Computed values

Formula	Case	Method	Remark	ε_vert(0→+1) − E_VBM(a-HfO2) [eV]	E_rel (q: 0 → +1, after the vertical transition) [eV]	Offset ΔQ of the potential energy minima in the configuration coordinate diagram, +1/0 [amu^½ Å]
H_i point defect near the interface of a-HfO2 on a-Al2O3	within amorphous HfO2, 4.5 Å off interface 2, attached to 1 O in charge state q = +1, to 2 Hf in charge state q = -1	HSE06 hybrid DFT	one site in one model; a metastable level; the H stays a proton, with its electrons on the stack's own atoms; this method missed its lab check; includes rebonding	3.59	1.19	5.2